DFT results

Q: What does r2SCAN+rVV10 give for C24H24Cl6Sb [P-1]?
A: The unscreened Drude plasma frequency ħω_p is 0.87 eV, the minimum unscreened plasma energy over polarizations is 0.05 eV, the lowest-energy plasmon is 0.88 eV, the interband threshold energy Eib is 6.27 eV, the width of the transparent window on the high-energy side of the plasmon is 5.39 eV and the percentage of solar radiation absorbed by an opaque slab is 87 %.

Q: What does DFT (r2SCAN) give for Mn6Sn6Tb [P6/mmm, No. 191]?
A: The unscreened Drude plasma frequency ħω_p is 3.75 eV, the minimum unscreened plasma energy over polarizations is 3.28 eV, the lowest-energy plasmon is 14.68 eV, the localized surface plasmon resonance quality factor −ε1/ε2 at 633 nm is 0.20, the percentage of solar radiation absorbed by an opaque slab is 39 % and the light transmittance τv of a 10 nm layer is 26 %.

Q: What does DFT (r2SCAN) give for inverse Heusler Fe2GeRh?
A: The unscreened Drude plasma frequency ħω_p is 5.40 eV, the lowest-energy plasmon is 9.03 eV, the localized surface plasmon resonance quality factor −ε1/ε2 at 633 nm is 0.34, the percentage of solar radiation absorbed by an opaque slab is 42 %, the light transmittance τv of a 10 nm layer is 26 % and the average interband dielectric loss factor ε″ over the 800–2500 nm band is 20.

Task: estimate the DFT (r2SCAN) result for Ba2Sr2Ga3 [C2/m].
Answer: unscreened Drude plasma frequency ħω_p 2.71 eV, minimum unscreened plasma energy over polarizations 1.90 eV, lowest-energy plasmon 9.63 eV, localized surface plasmon resonance quality factor −ε1/ε2 at 633 nm 0.39, percentage of solar radiation absorbed by an opaque slab 43 % and light transmittance τv of a 10 nm layer 38 %

Task: estimate the DFT (r2SCAN) result for ordered Hf0.5Zr1.5Bi [Cmmm, No. 65].
Answer: unscreened Drude plasma frequency ħω_p 3.14 eV, minimum unscreened plasma energy over polarizations 2.59 eV, lowest-energy plasmon 17.35 eV, localized surface plasmon resonance quality factor −ε1/ε2 at 633 nm 0.02, percentage of solar radiation absorbed by an opaque slab 44 % and light transmittance τv of a 10 nm layer 24 %

Q: What does DFT (r2SCAN) give for SrGaSi [P63/mmc]?
A: The unscreened Drude plasma frequency ħω_p is 3.93 eV, the minimum unscreened plasma energy over polarizations is 2.91 eV, the lowest-energy plasmon is 12.79 eV, the percentage of solar radiation absorbed by an opaque slab is 57 %, the light transmittance τv of a 10 nm layer is 36 % and the spectral width of the hyperbolic regime is 0.12 eV.

Q: What does DFT (r2SCAN) give for MgRhIrZn [F-43m]?
A: The unscreened Drude plasma frequency ħω_p is 7.30 eV, the lowest-energy plasmon is 16.30 eV, the localized surface plasmon resonance quality factor −ε1/ε2 at 633 nm is 0.55, the percentage of solar radiation absorbed by an opaque slab is 31 %, the light transmittance τv of a 10 nm layer is 39 % and the average interband dielectric loss factor ε″ over the 800–2500 nm band is 16.

Q: What does DFT (r2SCAN) give for Ag4PdPt [Pmmm, No. 47]?
A: The unscreened Drude plasma frequency ħω_p is 6.39 eV, the minimum unscreened plasma energy over polarizations is 5.62 eV, the localized surface plasmon resonance quality factor −ε1/ε2 at 633 nm is 0.47, the percentage of solar radiation absorbed by an opaque slab is 33 %, the light transmittance τv of a 10 nm layer is 31 % and the spectral width of the hyperbolic regime is 0.00 eV.

Task: estimate the DFT (r2SCAN) result for BiGaIn14 [P4/mmm, No. 123].
Answer: unscreened Drude plasma frequency ħω_p 7.41 eV, minimum unscreened plasma energy over polarizations 7.23 eV, lowest-energy plasmon 11.19 eV, localized surface plasmon resonance quality factor −ε1/ε2 at 633 nm 1.9, percentage of solar radiation absorbed by an opaque slab 11 % and light transmittance τv of a 10 nm layer 14 %

Task: estimate the DFT (r2SCAN) result for Au2Ca4N [I4/mmm, No. 139].
Answer: unscreened Drude plasma frequency ħω_p 2.90 eV, minimum unscreened plasma energy over polarizations 2.53 eV, lowest-energy plasmon 2.72 eV, width of the transparent window on the high-energy side of the plasmon 0.00 eV, localized surface plasmon resonance quality factor −ε1/ε2 at 633 nm 0.07 and percentage of solar radiation absorbed by an opaque slab 51 %

Task: estimate the DFT (r2SCAN) result for CaRh2YZn [Imm2, No. 44].
Answer: unscreened Drude plasma frequency ħω_p 4.15 eV, minimum unscreened plasma energy over polarizations 3.71 eV, lowest-energy plasmon 11.90 eV, localized surface plasmon resonance quality factor −ε1/ε2 at 633 nm 0.00, percentage of solar radiation absorbed by an opaque slab 46 % and light transmittance τv of a 10 nm layer 31 %

Task: estimate the DFT (r2SCAN) result for V5As [Cmmm].
Answer: unscreened Drude plasma frequency ħω_p 3.31 eV, minimum unscreened plasma energy over polarizations 3.10 eV, lowest-energy plasmon 21.14 eV, percentage of solar radiation absorbed by an opaque slab 40 %, light transmittance τv of a 10 nm layer 19 % and spectral width of the hyperbolic regime 0.00 eV

Q: What does DFT (r2SCAN) give for CoPdY2 [P4/mmm, No. 123]?
A: The unscreened Drude plasma frequency ħω_p is 4.93 eV, the minimum unscreened plasma energy over polarizations is 4.60 eV, the lowest-energy plasmon is 11.75 eV, the percentage of solar radiation absorbed by an opaque slab is 47 %, the light transmittance τv of a 10 nm layer is 30 % and the spectral width of the hyperbolic regime is 0.00 eV.

Task: estimate the DFT (r2SCAN) result for AgAl2Ba2 [C2/c, No. 15].
Answer: unscreened Drude plasma frequency ħω_p 2.10 eV, minimum unscreened plasma energy over polarizations 1.64 eV, lowest-energy plasmon 9.34 eV, localized surface plasmon resonance quality factor −ε1/ε2 at 633 nm 0.02, percentage of solar radiation absorbed by an opaque slab 48 % and light transmittance τv of a 10 nm layer 28 %

Q: What does DFT (r2SCAN) give for Au6Cu5Zn [P2/m, No. 10]?
A: The unscreened Drude plasma frequency ħω_p is 8.55 eV, the minimum unscreened plasma energy over polarizations is 8.20 eV, the localized surface plasmon resonance quality factor −ε1/ε2 at 633 nm is 2.0, the percentage of solar radiation absorbed by an opaque slab is 20 %, the light transmittance τv of a 10 nm layer is 46 % and the spectral width of the hyperbolic regime is 0.00 eV.

Task: estimate the DFT (r2SCAN) result for Pd2Si2Sr [P4/nmm, No. 129].
Answer: unscreened Drude plasma frequency ħω_p 5.19 eV, minimum unscreened plasma energy over polarizations 3.53 eV, lowest-energy plasmon 14.87 eV, localized surface plasmon resonance quality factor −ε1/ε2 at 633 nm 1.2, percentage of solar radiation absorbed by an opaque slab 31 % and light transmittance τv of a 10 nm layer 43 %